First-principles data

A Zn atom (neighbours O at 1.88, 1.93, 1.99 and 2.11 Å; nearest metal Ga at 3.14 Å; 2.43 Å from the defect) at interstitial H (charge +1; as a hydroxyl; nearest metals Zn at 2.4 Å, In at 2.5 Å, Zn at 2.7 Å, In at 2.8 Å and Ga at 2.8 Å) in amorphous mixed oxide of indium, gallium and zinc in the atomic proportions 3:1:2 was studied in r2SCAN ΔSCF (remark: not checked against measurements; a learned potential made the glass; without the cell's charged background, about 0.2 eV higher per unit of positive charge), where its Zn 2p chemical shift in binding energy, referenced to the average of all Zn sites in the defect-free film equals 0.41 eV.
the aqueous cleavage of the Si-Si bond of SiH(OSiH3)2-SiH3 (a cluster model of silicon's native oxide) by water (helped by H3PO4) (3 further explicit waters, etchant at 1 mol/L, associative path) was studied in ωB97M-V/C-PCM//B3LYP-D4 (remark: this method missed its lab check; the change with temperature is unreliable), where its log10 of the Eyring rate constant per bond (s⁻¹) at 80 °C and 1 M etchant equals -6.4 and its log10 of the Eyring rate constant per bond (s⁻¹) at 160 °C and 1 M etchant equals -4.8.
Within LAK with a full core hole on r2SCAN geometries, an O atom (neighbours Ga at 1.91 Å (which has 5 O), In at 2.07 Å (5 O), In at 2.17 Å (5 O); 2.17 Å from the defect) at an O vacancy (charge 0; the missing O was bonded to 3 In and 1 Ga; nearest metals In at 1.8 Å, In at 2.0 Å, Ga at 2.1 Å, In at 2.7 Å and Ga at 3.7 Å) in amorphous In-Ga-O with In:Ga = 3:1 (remark: such values missed their lab check; a learned potential made the glass; it may ionize in a larger cell) is found to have a ΔE_onset (O K-edge XAS, relative to the same atom without the defect) of -0.33 eV and an O K-edge NEXAFS centroid shift referenced to the same atom without the defect of -0.45 eV.
Within harmonic transition-state theory on RPBE//rev-vdW-DF2, HCl* dissociation to Cl* and H* on the Al-terminated Ni2Al3(10-11) surface is found to have a decadic logarithm of the forward rate coefficient in s⁻¹ at 200 °C of 11.9, a decadic logarithm of the forward rate coefficient in s⁻¹ at 300 °C of 11.9, a decadic logarithm of the forward rate coefficient in s⁻¹ at 400 °C of 11.9, a lg(k_rev/s⁻¹) at 300 °C, site-normalised, unit coverages of -5.6 and a log10 of the reactive sticking probability at 300 °C of -2.0.
Within DD-r2SCAN, a defect pair of interstitial carbon and interstitial carbon in 4H-silicon carbide (N↑ − N↓ equivalent to 1 μB at q = +1 and 0 μB at q = 0) is found to have a mass-weighted lattice relaxation ΔQ between the +1 and 0 charge states of 0.75 amu^½ Å and a largest single-atom relaxation between charge states +1 and 0 of 0.08 Å.
Within TASK, Zn interstitial near the amorphous HfO2/amorphous In3GaZn2O8 interface (0.2 Å into the amorphous HfO2 from interface 2, bonded to 4 O at charge +2) (remark: one site in one model; shallow levels aren't counted) is found to have a stable defect charge from VBM to CBM of amorphous In3GaZn2O8 of 2 e.
Within PBEsol with a finer k-mesh on r2SCAN+rVV10 geometries, a shorted capacitor of tetragonal (P4mm) KNbO3 (001) between Fe(001) electrodes (17 cation planes thick, ending in KO, bcc Fe strained to fit the film, abrupt single-domain model) (remark: the same calculation in r2SCAN+rVV10 missed its lab check; sensitive to the k-mesh; carriers spilled into the film in r2SCAN+rVV10, so barriers and fields reflect a pinned band edge, not the interface; includes any change in the interface's bonding) is found to have a change in the interfacial barrier EC − EF on ferroelectric switching (P away from minus toward the electrode) of 0.57 eV.
Within r2SCAN+rVV10, the reaction Sn-O-H* + SiH(NMe2)3 → Sn-O-SiH(NMe2)2* + HNMe2 (next cycle's ligand exchange; following O-H* + SnCl4 → O-SnCl3* + HCl and then O-SnCl3* + H2O → O-SnCl2(OH)* + HCl and then O-SnCl2(OH)* + H2O → O-SnCl(OH)2* + HCl and then O-SnCl(OH)2* + H2O → O-Sn(OH)3* + HCl; the grafted Sn is bonded to one O and one OH of the surface) on α-cristobalite SiO2(101) with 4.9 single silanols per nm² (1.63 nm² cell) (remark: includes a rearrangement of the surface; the starting surface has a lower form) is found to have a ZPE correction to E_ads (before reaction) of 0.06 eV.
Within r2SCAN+rVV10, adsorbed O2 on graphite(0001) (molecular adsorption, coverage 0.77 nm⁻²) is found to have a Q_Bader(adsorbate), net of -0.02 e, a change in work function on adsorption (ΔΦ) of 0.07 eV and a magnitude of the net Hirshfeld spin moment on the adsorbate of 1.98 μ_B.
A Cl atom (bonded to Ta, and to Al of the surface; one of 4 alike) of intact adsorbed TaCl5 on clean (10-10)-oriented AlN surface (surface concentration Γ = 1.08 nm⁻²) was studied in r2SCAN on r2SCAN+rVV10 geometries (remark: partly dissociated, with a bond stretched by over 18%; at best metastable, as a reacted form is lower), where its Q_Bader of Cl (ground state) equals -0.72 e, its atoms-in-molecules (AIM) charge on Cl with the core vacancy present and its charge counted equals -0.03 e, its Bader electrons gained by the adsorbate upon core-hole creation (overestimates the charge transfer) equals 0.22 and its max–min spread in initial-state Cl 2p3/2 chemical shifts among like atoms equals 0.08 eV.
Sr-doped polar orthorhombic HfO2 (Pca2₁) with Sr on 6.25% of cation sites and charge-compensating vacancies on 3.12% of O sites ((001) film, εxx = εyy = 0%, single SQS cell (Hf30Sr2O62), lowest unconstrained switching pathway found, 32 f.u. switched) was studied in r2SCAN+rVV10, where its volume per cation site (TS) equals 33.71 Å3 and its calculated band gap Eg (at the transition state) equals 4.2 eV.
Within HISS, substitutional lanthanum on the calcium site in CaF2 (calcium fluoride) in Fm-3m, cubic (N↑ − N↓ equivalent to 0 μB at q = +1 and 1 μB at q = 0) is found to have a mass-weighted lattice relaxation ΔQ between the +1 and 0 charge states of 2.70 amu^½ Å and a largest single-atom relaxation between charge states +1 and 0 of 0.18 Å.
Within r2SCAN ΔSCF on r2SCAN+rVV10 geometries, a C atom (in C4H10AlO; bonded to 3 H and Al) of the adsorbed product of the step AlMe2(OiPr) → AlMe(OiPr)* + Me* on clean (100)-oriented TiN surface (surface concentration Γ = 0.86 nm⁻²) (remark: not checked against measurements; the program warned about the relaxation's electronic state; the product may have lower forms; the hole is probably overscreened in this small cell) is found to have a ΔBE (C 1s, adsorbate-free surface WF added) vs. C bonded to 3 H and Al in the gas-phase DMAI monomer, AlMe2(OiPr) of -2.06 eV and a final-state (screening) part of the C 1s shift (relative to C bonded to 3 H and Al in gaseous AlMe2(OiPr), after adding the adsorbate-free surface's work function) of -2.13 eV.
An N atom (bonded to 2 C and W, and to Mg of the surface; one of 2 alike) of intact adsorbed W(NtBu)2(NMe2)2 on clean (100)-oriented MgO surface (surface concentration Γ = 0.57 nm⁻²) was studied in r2SCAN ΔSCF on r2SCAN+rVV10 geometries (remark: not checked against measurements), where its core-level nitrogen 1s binding-energy shift relative to N bonded to 2 C and W in gaseous W(NtBu)2(NMe2)2 equals -0.93 eV, its initial-state part of the N 1s shift (relative to N bonded to 2 C and W in gaseous W(NtBu)2(NMe2)2) equals -0.38 eV and its final-state (screening) part of the N 1s shift (relative to N bonded to 2 C and W in gaseous W(NtBu)2(NMe2)2) equals -0.55 eV.
Within r2SCAN, a freestanding 1.22 nm thick membrane with (100) surface orientation, made of PtAl in P2_13, cubic (10 atomic planes, top and bottom both Al/Pt-terminated, each 0.92 Å from the next Al/Pt layer inward as cut, ordered overlayer of 4.2 O adatoms per nm² on the upper surface) is found to have a DOS at EF per conductor atom of 0.216 states/(eV atom).
monolayer CuBiP2Se6 with a CuInP2S6-type structure (uniform P reversal, clamped lattice) was studied in HSE06 on r2SCAN+rVV10 geometries (remark: not checked against measurements; not at this method's own saddle), where its ferroelectric switching barrier equals 75.44 meV per 10-atom cell.
Substitutional iridium on the gallium site in beta-gallium oxide (lowest-energy configuration for each charge state) was studied in DD-r2SCAN (remark: not checked against measurements), where its (2+/+) level relative to the valence band maximum equals 1.62 eV, its linear pressure coefficient of ε(+2/+1) − E_VBM equals -2 meV/GPa and its pressure coefficient of EC − ε(+2/+1) equals 47 meV/GPa.
oxygen-vacancy–nitrogen complex near the interface of an amorphous HfO2 film on amorphous SiO2 (z = 1.2 Å into amorphous HfO2, with z = 0 at interface 1) was studied in HSE06 (remark: one site in one model; a metastable level; this method missed its lab check), where its Fermi level above the amorphous HfO2 VBM at which charge states 0 and -1 have equal formation energy equals 1.95 eV.
One impact of a neutral 50 eV Ar atom on H-Si(100)(2×1) with one Si-H bond on each dimer atom (normal incidence, aimed 0.1 Å from the middle of the widest gap between the top atoms, path passing 1.91 Å from Si 1.2 Å below the top and 0.15 Å from Si 2.5 Å below the top, slab at 0 K) was studied in r2SCAN molecular dynamics (remark: not checked against measurements; the slab is thin for this impact; one trajectory, not a mean), where its kinetic energy of the Si ejected from the back equals 22.99 eV and its exit angle of the Si ejected from the back (from the normal) equals 10 degrees.
gaseous Zr(SH) (name: (sulfanyl)zirconium) was studied in CCSD(T)//ωB97X-D3(BJ) (remark: not checked against measurements; a ground state's spin is unsure; the neutral has a lower form; this method's vertical and adiabatic electronic energies are in an impossible order, so at least one is poor), where its adiabatic electron affinity (AEA) for forming the rearranged anion equals 3.01 eV.
the reaction Ru(C6H6)(chd)* → Ru(C6H6)* + chd* on Al-terminated RuAl(100) precovered with 6.2 CH3 per nm² (1.61 nm² cell, chd: 1,3-cyclohexadiene) was studied in harmonic transition-state theory on rev-vdW-DF2 (remark: this method missed its lab check on clean surfaces' barriers; the path may rise further; only an estimate, as no saddle converged; may be too fast, as any rise to the separated fragments isn't counted; further bonds break past the saddle), where its decadic logarithm of the forward rate coefficient in s⁻¹ at 200 °C equals -36.3, its decadic logarithm of the forward rate coefficient in s⁻¹ at 300 °C equals -27.8, its decadic logarithm of the forward rate coefficient in s⁻¹ at 400 °C equals -21.9 and its log₁₀ of the reaction probability per gas-surface collision at 300 °C, without blocking by the layer equals -39.1.
Within harmonic transition-state theory on r2SCAN+rVV10//rev-vdW-DF2, the dissociation of adsorbed HCOOH into adsorbed COOH and H on I-precovered Mo(110) (5.3 I atoms per nm²) (cell cross-section 1.12 nm^2) (remark: the same calculation in rev-vdW-DF2 missed its lab check on clean surfaces' barriers; the barrier may be too high, as the path starts above the reactants' lowest state; the layer rearranges into a higher form than its reference, and a lower one may exist; any barrier to entering the layer is left out) is found to have a log₁₀ of the reaction probability per gas-surface collision at 300 °C, without blocking by the layer of 0.0.
A defect pair of substitutional nitrogen on the oxygen site and substitutional titanium on the zirconium site in baddeleyite (zirconia) (charge +2, spin 1/2, on the O site with 3 Zr at a mean 2.09 Å, about C1 symmetry, nucleus: Zr with 7 O at 2.07 to 2.28 Å, 3.12 Å from the atom with the most spin) was studied in DD-PBE0 on HSE06 geometries, where its net unpaired spin inside the atomic Voronoi polyhedron equals 0.007 electrons.
Within r2SCAN, a defect pair of a silicon vacancy and hydrogen at an interstitial site in zinc blende SiGe (ordered-alloy cell, N↑ − N↓ equivalent to 1 μB with defect charge 0 and 2 μB with defect charge -1) (remark: the spin is unsure) is found to have a mass-weighted lattice relaxation ΔQ between the 0 and -1 charge states of 2.83 amu^½ Å and a largest single-atom relaxation between charge states 0 and -1 of 0.18 Å.
the dissociation of adsorbed HCOOH into COOH* and H* on Ru(0001) bearing 1.3 2,3-dimethyl-1,3-butadiene per nm² (1.59 nm² cell, dmbd: 2,3-dimethylbutadiene) was studied in RPBE//rev-vdW-DF2 (remark: the clean surface's cell may differ in width), where its ETS(covered) − ETS(clean), both relative to the gas phase equals 0.12 eV.
A surface Co atom (bonded to 9 Co, and to 2 C of the adsorbate; 0.1 Å above the adsorbate-free surface's top heavy atom) beside intact adsorbed C2H4 on bare Co(0001) (coverage 1.19 per nm²) was studied in r2SCAN on r2SCAN+rVV10 geometries, where its Q_Bader of Co (ground state) equals 0.11 e, its atoms-in-molecules (AIM) charge on Co with the core vacancy present and its charge counted equals 0.01 e, its site-resolved Co spin moment in the electronic ground state equals 1.50 μ_B and its local spin moment of Co in the presence of the core hole equals 0.30 μ_B.
the gas-phase dissociation P(OH)(OiPr)2⁻ (in loosely held pieces) → P(OiPr)2 + OH⁻ was studied in ωB97M-V//ωB97X-D3(BJ) (remark: not checked against measurements), where its ΔE_diss(0 K) equals 2.82 eV.
Within HSE06+rVV10 on r2SCAN+rVV10 geometries, one Sr adatom on free-standing monolayer 1H-MoS2 carrying a columnar O double substitution of S (adsorption geometry, 81-atom sheet under periodic boundary conditions) (remark: the spin state depends on the k-mesh) is found to have a HOMO energy relative to the vacuum level on the atom's side of -3.56 eV and a LUMO energy relative to the vacuum level on the atom's side of -3.09 eV.
Within RPBE//r2SCAN+rVV10, the reaction Ga(C2H5)2* → GaC2H5* + H* + C2H4(g) (β-hydride elimination; the group's β H atom goes to a surface Ga atom that is three or more bonds from its site) at two bonded surface atoms (Ga-H and As-Ga(C2H5)2) on otherwise clean GaAs(110) surface (periodic surface cell, 1.35 nm²) (remark: not checked against measurements) is found to have a reaction energy including product desorption of 0.80 eV, a surface reaction energy excluding product desorption of 0.77 eV and a desorption energy E_des (gaseous product) of 0.03 eV.
a single Ta adatom on W(110) under 1.5% of biaxial tension was studied in transition-state theory on r2SCAN+rVV10 (remark: not checked against measurements), where its rate constant k_hop(25 °C) per path, easiest direction equals 0.15 s⁻¹, its rate constant k_hop(100 °C) per path, easiest direction equals 59 s⁻¹, its rate constant k_hop(250 °C) per path, easiest direction equals 56000 s⁻¹ and its rate constant k_hop(400 °C) per path, easiest direction equals 2.5e+06 s⁻¹.
Within r2SCAN+rVV10, Sc-doped polar orthorhombic ZrO2 (Pca2₁) with Sc on 12.5% of cation sites and charge-compensating vacancies on 3.12% of O sites ((001) epitaxial film, biaxial strain of 0%, alloy modelled by one Zr28Sc4O62 SQS, spatially uniform switching via a tetragonal structure) is found to have an anion switching displacement relative to the cations (mean) of 0.442 Å and a path-averaged dynamical charge of the anion of -1.98 e.
A Ga atom (neighbours O at 1.84, 1.86, 1.87 and 2.18 Å; H at 2.05 Å; nearest metal Ga at 2.89 Å; 1.92 Å from the defect) at an O vacancy holding one H (charge 0; as H on metal; the missing O was bonded to 2 In and 2 Ga; nearest metals Ga at 1.9 Å, Ga at 2.1 Å, In at 2.2 Å, In at 2.6 Å and Ga at 3.4 Å) in amorphous In-Ga-O with In:Ga = 2:1 was studied in r2SCAN (remark: a learned potential made the glass; the structure isn't a minimum in HSE06; it may ionize in a larger cell; this form is never the stable one in HSE06), where its site-projected s spin magnetisation (PAW sphere) equals 0.016 electrons, its p spin population ρp inside the atom's PAW sphere equals 0.017 electrons and its atomic d spin population ρd within the PAW radius equals 0.008 electrons.